At the HSE level, a technetium-on-indium substitution in bixbyite indium oxide [Ia-3] (charge +2, spin 1, on the In site with 6 O at a mean 2.19 Å, about C2 symmetry, nucleus: In with 6 O at 2.10 to 2.32 Å, 3.87 Å from the atom with the most spin, mean of 2 alike) (remark: the isotropic part lacks core polarization) shows a principal ¹¹⁵In hyperfine value (smallest in size) of 9.82 MHz, a principal ¹¹⁵In hyperfine value (middle in size) of 10.1 MHz and a principal ¹¹⁵In hyperfine value (largest in size) of 11.2 MHz.
According to HSE, a fluorine interstitial in InGaZnO4 (IGZO) [P2/m] (Ga and Zn ordered in rows, charge +2, spin 3/2, about Cs symmetry, nucleus: In with 6 O at 2.14 to 2.25 Å, 7.38 Å from the atom with the most spin, mean of 2 alike) (remark: the isotropic part lacks core polarization) has a principal ¹¹⁵In hyperfine value (smallest in size) of -4.11 MHz, a principal ¹¹⁵In hyperfine value (middle in size) of -4.30 MHz and a principal ¹¹⁵In hyperfine value (largest in size) of -4.31 MHz.